Computed values

- cyclo[C(CH2CH3)(Si)CHCHCHCH] adsorbed on Co/Si-terminated CoSi2(110): rev-vdW-DF2 d_min(Si–Co), adsorbate Si to surface Co 2.52 angstrom, shortest adsorbate-surface Si-Si bond length 2.57 angstrom, r_max(C–C), adsorbate-internal bonds 1.53 angstrom, C–Si bond distance in the adsorbate 1.98 angstrom